r²SCAN run on Sr2Au3Al6 (space group P-62m, hexagonal) finished: plasma frequency = 3.77 eV, rms Fermi velocity = 5.64 ×10⁵ m/s, resistivity times mean free path = 21.2 ×10⁻¹⁶ Ω m², lowest plasma frequency = 3.20 eV, highest plasma frequency = 4.71 eV, resistivity times mean free path along best axis = 12.7 ×10⁻¹⁶ Ω m²
r²SCAN run on CrFe3B2 (space group Fmm2, orthorhombic) finished: plasma frequency = 3.10 eV, rms Fermi velocity = 2.48 ×10⁵ m/s, resistivity times mean free path = 14.0 ×10⁻¹⁶ Ω m², lowest plasma frequency = 2.67 eV, highest plasma frequency = 3.49 eV, resistivity times mean free path along best axis = 11.6 ×10⁻¹⁶ Ω m²
r2SCAN+rVV10 run on InSb2Te4 (space group Cmcm, orthorhombic) finished: plasma frequency = 2.70 eV, rms Fermi velocity = 4.94 ×10⁵ m/s, resistivity times mean free path = 36.1 ×10⁻¹⁶ Ω m², lowest plasma frequency = 1.80 eV, highest plasma frequency = 3.47 eV, resistivity times mean free path along best axis = 24.6 ×10⁻¹⁶ Ω m²
r²SCAN run on Ba3ZnGa2 (space group Cmmm, orthorhombic) finished: plasma frequency = 3.95 eV, rms Fermi velocity = 5.20 ×10⁵ m/s, resistivity times mean free path = 17.8 ×10⁻¹⁶ Ω m², lowest plasma frequency = 3.47 eV, highest plasma frequency = 4.38 eV, resistivity times mean free path along best axis = 14.5 ×10⁻¹⁶ Ω m²
r²SCAN run on ZrV6Ge6 (space group P6/mmm, hexagonal) finished: plasma frequency = 2.33 eV, rms Fermi velocity = 2.69 ×10⁵ m/s, resistivity times mean free path = 27.0 ×10⁻¹⁶ Ω m², lowest plasma frequency = 2.13 eV, highest plasma frequency = 2.42 eV, resistivity times mean free path along best axis = 24.9 ×10⁻¹⁶ Ω m²
r²SCAN run on Hf4AlP (space group P4/mcc, tetragonal) finished: plasma frequency = 3.21 eV, rms Fermi velocity = 4.28 ×10⁵ m/s, resistivity times mean free path = 23.1 ×10⁻¹⁶ Ω m², lowest plasma frequency = 2.52 eV, highest plasma frequency = 4.27 eV, resistivity times mean free path along best axis = 14.6 ×10⁻¹⁶ Ω m²
r²SCAN run on La2Ir4InSn3 (space group P-4m2) finished: plasma frequency = 3.64 eV, rms Fermi velocity = 4.01 ×10⁵ m/s, resistivity times mean free path = 16.3 ×10⁻¹⁶ Ω m², lowest plasma frequency = 2.83 eV, highest plasma frequency = 3.98 eV, resistivity times mean free path along best axis = 14.1 ×10⁻¹⁶ Ω m²
r²SCAN run on MgAg5Al2 (space group I4/mmm) finished: plasma frequency = 7.55 eV, rms Fermi velocity = 12.7 ×10⁵ m/s, resistivity times mean free path = 11.3 ×10⁻¹⁶ Ω m², lowest plasma frequency = 7.38 eV, highest plasma frequency = 7.86 eV, resistivity times mean free path along best axis = 10.5 ×10⁻¹⁶ Ω m²
r²SCAN run on Sr2CaAg3 (space group P-3m1) finished: plasma frequency = 4.94 eV, rms Fermi velocity = 5.85 ×10⁵ m/s, resistivity times mean free path = 12.9 ×10⁻¹⁶ Ω m², lowest plasma frequency = 4.92 eV, highest plasma frequency = 4.97 eV, resistivity times mean free path along best axis = 12.7 ×10⁻¹⁶ Ω m²
r²SCAN run on W2Cr3Fe (space group R-3m, rhombohedral) finished: plasma frequency = 3.52 eV, rms Fermi velocity = 2.62 ×10⁵ m/s, resistivity times mean free path = 12.0 ×10⁻¹⁶ Ω m², lowest plasma frequency = 2.80 eV, highest plasma frequency = 3.83 eV, resistivity times mean free path along best axis = 10.6 ×10⁻¹⁶ Ω m²
r²SCAN run on SrCuP (space group P6_3/mmc, hexagonal) finished: plasma frequency = 0.66 eV, rms Fermi velocity = 2.65 ×10⁵ m/s, resistivity times mean free path = 343 ×10⁻¹⁶ Ω m², lowest plasma frequency = 0.34 eV, highest plasma frequency = 0.77 eV, resistivity times mean free path along best axis = 264 ×10⁻¹⁶ Ω m²
r²SCAN run on Hf2Pt9Cu (space group P4/mmm, tetragonal) finished: plasma frequency = 4.04 eV, rms Fermi velocity = 3.62 ×10⁵ m/s, resistivity times mean free path = 12.0 ×10⁻¹⁶ Ω m², lowest plasma frequency = 3.44 eV, highest plasma frequency = 4.32 eV, resistivity times mean free path along best axis = 10.4 ×10⁻¹⁶ Ω m²
r2SCAN+U run on W5O11(PO4)2 (space group P2_1, monoclinic) finished: plasma frequency = 2.38 eV, rms Fermi velocity = 6.95 ×10⁵ m/s, resistivity times mean free path = 61.6 ×10⁻¹⁶ Ω m², lowest plasma frequency = 0.03 eV, highest plasma frequency = 3.08 eV, resistivity times mean free path along best axis = 36.5 ×10⁻¹⁶ Ω m²
r²SCAN run on CaPd6Au2 (space group P42/mnm) finished: plasma frequency = 3.66 eV, rms Fermi velocity = 3.24 ×10⁵ m/s, resistivity times mean free path = 14.5 ×10⁻¹⁶ Ω m², lowest plasma frequency = 3.65 eV, highest plasma frequency = 3.67 eV, resistivity times mean free path along best axis = 13.5 ×10⁻¹⁶ Ω m²
r2SCAN+rVV10 run on TlCe2Se6 (space group Immm, orthorhombic) finished: plasma frequency = 0.61 eV, rms Fermi velocity = 0.84 ×10⁵ m/s, resistivity times mean free path = 119 ×10⁻¹⁶ Ω m², lowest plasma frequency = 0.07 eV, highest plasma frequency = 1.04 eV, resistivity times mean free path along best axis = 40.3 ×10⁻¹⁶ Ω m²
r²SCAN run on Ca2Zn3Ge (space group Fmmm, orthorhombic) finished: plasma frequency = 3.25 eV, rms Fermi velocity = 4.46 ×10⁵ m/s, resistivity times mean free path = 22.7 ×10⁻¹⁶ Ω m², lowest plasma frequency = 2.94 eV, highest plasma frequency = 3.44 eV, resistivity times mean free path along best axis = 19.0 ×10⁻¹⁶ Ω m²